Compound; Symmetry; Theory; Result
RbSrLaMoO6; F-43m; HSE06@PBE; theoretical band gap 3.65 eV
Ni2CuSn; Fm-3m; DFT (PBEsol); formation energy -0.18 eV per atom
KVAl10O17; Cm; PBE+U; volume 11.2 Å³ per atom
CuSe; Fm-3m; PET-OMAD-S (machine-learned potential); bulk modulus 109 GPa